Calculated properties

Mg2Pt4Pd2B (space group I4/mmm)
functional: GGA-PBEsol
intrinsic resistivity at 300 K: 15.9 uOhm cm

BaCaPBr (space group R3m)
functional: GLLB-SC
conduction-band effective mass: 0.54 m₀

MgTiCuIn (space group P4mm)
functional: SG4
lowest Γ-point phonon frequency excluding acoustic modes (imaginary reported as negative): 97.40 cm⁻¹

HfGe2 (space group Cmcm), under biaxial strain of +1.5% in the (001) plane
functional: r²SCAN
remark: without LO-TO splitting
highest optical phonon frequency at Γ: 235 cm⁻¹

alpha-SnO (space group P4/nmm), under uniaxial strain of -3% in the [110] direction
functional: LDA
mean density of states in a window of roughly ±0.2 eV centred on EF: 0.085 states/eV per atom
E(ε) − E(0): 9.434 meV/atom
stress along the uniaxial loading direction (positive for tension): -5.952 GPa

SrCuO6I (space group P312), under uniaxial strain of -0.75% in the [1-100] direction
functional: optB88-vdW+U
largest local magnetic moment (spin contribution): 0.903 Bohr magnetons

Au2MnGeSe4 (space group I-42m)
functional: HSE
net magnetization: 0.62 Bohr magnetons per atom

SiSe2 (space group I-42d), under biaxial strain of +1.2% in the (001) plane
functional: HSE
calculated lowest direct band-gap energy E_dir: 3.566 eV

IrGe2 (space group Pnnm)
functional: PET-OMat-S (machine-learned potential)
V/N: 17.6 Å³ per atom

AlW4 (space group I4/m)
functional: HSE
heat of formation: 0.01 eV atom⁻¹

TiPtNiZn (space group I-4m2), under uniaxial strain of -1.5% in the [100] direction
functional: r²SCAN
lowest Γ-point phonon frequency excluding acoustic modes (imaginary reported as negative): 139.8 cm⁻¹

Ba4Se3Te (space group I4/mmm)
functional: PET-MAD-S 1.6 (machine-learned potential)
heat of formation: -2.34 eV atom⁻¹

HfPdIn (space group P63/mmc)
functional: r²SCAN
phonon-limited in-plane resistivity ρab at 300 K: 47.14 uOhm cm
phonon-limited electrical resistivity ρc at 300 K: 13.22 uOhm cm
electron-phonon coupling parameter: 0.546
electron mean free path λ (300 K): 4.893 nm

InAl3N3As (space group Pm)
functional: TASK
mean density of states in a window of roughly ±0.2 eV centred on EF: 0.022 states/eV per atom

SiGe9 (space group I-4m2), under uniaxial strain of +0.8% in the [110] direction
functional: r²SCAN
E(ε) − E(0): 0.487 meV/atom
stress along the uniaxial loading direction (positive for tension): 0.869 GPa

Al2O3 (space group P63/mmc)
functional: r²SCAN
heat of formation: -3.21 eV atom⁻¹
measured: Al2O3 (rhombohedral, R-3c): formation enthalpy = -1675.7 kJ/mol (298 K)